crystal; space group; system; functional; remark; result
hexagonal CrSb (10-11) contact to tetragonal PtS (100); -; -; r2SCAN+rVV10 with HSE06 band edges; this method failed a lab check: a barrier's change between two metals on one substrate; "Schottky barrier Φn 0.944 eV; Schottky barrier Φp 0.623 eV"
half-Heusler TmNiSb (110) on a cubic CaF2 (110) substrate; -; -; r2SCAN+rVV10; -; "work of interfacial separation 0.832 J/m2; minimum interfacial distance 2.20 Å; potential step due to the interface dipole 2.68 eV"
WSSe/ZrSe2 van der Waals heterostructure; -; -; HSE06 with r2SCAN's spin-orbit shift; -; "computed Eg(ZrSe2) 1.08 eV; computed Eg(WSSe) 1.90 eV"
D03 Fe3Si (111) on a hexagonal CdS (10-10) substrate; -; -; r2SCAN+rVV10; this method failed a lab check: work of separation; work of interfacial separation 1.94 J/m2
delafossite CuCrO2 (1-102) deposited on half-Heusler LiAlSi (100); -; -; r2SCAN+rVV10 with HSE06 band edges; -; "ΔEv (CuCrO2 relative to LiAlSi) -1.83 eV; ΔEc (CuCrO2 relative to LiAlSi) 0.965 eV"
cubic KCl (100) deposited on cubic GaSb (100); -; -; r2SCAN+rVV10 with HSE06 band edges; -; "ΔEv (KCl relative to GaSb) -4.21 eV; ΔEc (KCl relative to GaSb) 1.77 eV"
tetragonal Sn (101) on a face-centered cubic Ag (100) substrate, fit 4; -; -; r2SCAN+rVV10; -; "work of interfacial separation 1.49 J/m2; minimum interfacial distance 2.69 Å; interfacial contact potential 0.136 eV"
monoclinic InTaO4 (010) on a 4H SiC (11-20) substrate; -; -; r2SCAN+rVV10; -; "work of interfacial separation 3.32 J/m2; minimum interfacial distance 1.67 Å; potential step due to the interface dipole 0.196 eV"
amorphous Al0.6Hf0.4O1.7 on 4H-SiC; -; -; dielectric-dependent PBE0; a learned potential made the glass; computed gate dielectric bandgap 6.81 eV
orthorhombic Na2PtO2 (011) on a tetragonal Ba4Sb2O (001) substrate; -; -; r2SCAN+rVV10; -; "work of interfacial separation 0.979 J/m2; minimum interfacial distance 2.68 Å; potential step due to the interface dipole -2.16 eV"
In0.625Al0.375As0.9375P0.0625/GaAs0.0625P0.125Sb0.8125 heterojunction (substrate: GaSb(001)); -; -; HSE06+SOC; -; "ΔEc (GaAs0.0625P0.125Sb0.8125 relative to In0.625Al0.375As0.9375P0.0625) 0.222 eV; ΔEv (In0.625Al0.375As0.9375P0.0625 relative to GaAs0.0625P0.125Sb0.8125) -0.621 eV; computed Eg(In0.625Al0.375As0.9375P0.0625) 0.829 eV; computed Eg(GaAs0.0625P0.125Sb0.8125) 0.430 eV"
α-Ti3SiC2 (0001) on an α-W (110) substrate; -; -; r2SCAN+rVV10; -; "work of interfacial separation 4.97 J/m2; minimum interfacial distance 2.62 Å; interfacial contact potential -0.224 eV"
tetragonal CaHCl (001) on a cubic Si (100) substrate, fit 2; -; -; r2SCAN+rVV10; -; "work of interfacial separation 0.339 J/m2; minimum interfacial distance 2.42 Å; potential step due to the interface dipole -0.471 eV"
hexagonal Ta4AlC3 (0001) on an orthorhombic Ca2Ga2O5 (110) substrate; -; -; r2SCAN+rVV10; -; "minimum interfacial distance 2.09 Å; potential step due to the interface dipole 1.94 eV"
tetragonal NiThAs2; P4/nmm, No. 129; (111) surface plane; r²SCAN; -; work function φ 3.60 eV
tetragonal CsAuCl3 (100) on a tetragonal ZrO2 (100) substrate, fit 4; -; -; r2SCAN+rVV10; -; "work of interfacial separation 0.475 J/m2; minimum interfacial distance 2.67 Å; potential step due to the interface dipole 0.222 eV"